First-principles data

With HSE06@PBE, we obtain for a 2D form of bismuth telluroiodide (space group P3m1) (thickness of 2 layers) a calculated minimum vertical band gap of 1.899 eV. As measured, bulk BiTeI (P-3m1) has a band gap of 0.38 eV.